Simulation summary

Tl2SeCl4Br2 (I4/mmm)
functional: HSE06+BSE
EB of the lowest-lying direct exciton: 0.835 eV
EX (lowest bright state): 2.662 eV

GeF4 (#217)
functional: HSE06+BSE
EB of the lowest-lying direct exciton: 3.831 eV
EX (lowest bright state): 5.373 eV
absorption edge at α = 10 μm⁻¹: 5.168 eV
reflectance at 589 nm: 3.119 %
index of refraction at 589 nm: 1.429

LaAlTiO5 (C2/c), +3% biaxial strain in the (001) plane
functional: HSE06+BSE
remark: doubtful
EB of the lowest-lying direct exciton: 0.927 eV
EX (lowest bright state): 4.500 eV
index of refraction n at a wavelength of 589 nm accounting for electron-hole attraction: 2.073

GeBr3 (#148)
functional: G0W0+BSE
EB of the lowest-lying direct exciton: 1.541 eV
EX (lowest bright state): 4.109 eV
index of refraction n at a wavelength of 589 nm accounting for electron-hole attraction: 1.801

CS2 (#136)
functional: HSE06+BSE
EB of the lowest-lying direct exciton: 2.204 eV
EX (lowest bright state): 3.100 eV

ZrGeO4 (#125), (001) in-plane biaxial strain of +1%
functional: G0W0+BSE
EB of the lowest-lying direct exciton: 0.669 eV
EX (lowest bright state): 4.783 eV
index of refraction n at a wavelength of 589 nm accounting for electron-hole attraction: 2.230

BiFeO3 (#99)
functional: HSE06+BSE
EB of the lowest-lying direct exciton: 0.382 eV

SiO2 (#9), +1.5% [010]/[001] shear strain
functional: HSE06+BSE
EB of the lowest-lying direct exciton: 1.370 eV
index of refraction n at a wavelength of 589 nm accounting for electron-hole attraction: 1.535
measured: unstrained SiO2 (tridymite, Cc): refractive index = 1.47 (at 589 nm, average over directions); unstrained SiO2 (α-quartz, P3121): exciton binding energy = 0.6 eV (single crystal, approximate, absorption edge minus first exciton peak)